Calculated properties

* MgB2O4 (space group I-4): HSE06 theoretical least direct gap 8.89 eV, density 3.16 g/cm³, energy above competing phases 48 meV/atom
* LiRuRhSn (space group F-43m): r2SCAN+rVV10 bulk modulus 168 GPa
* Cs3CuWS5 (space group Pnma): r2SCAN+rVV10 volume 33.4 Å³/atom
* orthorhombic LiRa<sub>2</sub>PO<sub>2</sub>N<sub>2</sub> (space group Cmc2<sub>1</sub>, No. 36): r2SCAN+rVV10 magnetic moment 0.00 μB/atom
* orthorhombic Pd<sub>3</sub>Hg<sub>7</sub> (space group Immm, No. 71): r²SCAN density 12.90 g/cm³, energy above competing phases 18 meV/atom, cohesive energy 1.70 eV/atom, states at Fermi level 0.38 per eV per atom
* monoclinic GaAlTe<sub>2</sub> (space group C2/c, No. 15): r²SCAN formation energy -0.33 eV/atom
* cubic Ge<sub>15</sub>Si<sub>8</sub> (space group Pm-3n, No. 223): r2SCAN+rVV10 bulk modulus 70 GPa
* cubic TiNi<sub>12</sub>In<sub>2</sub>Ga<sub>13</sub> (space group F-43m, No. 216): r2SCAN+rVV10 density 8.28 g/cm³, energy above competing phases 63 meV/atom, cohesive energy 4.24 eV/atom, states at Fermi level 0.52 per eV per atom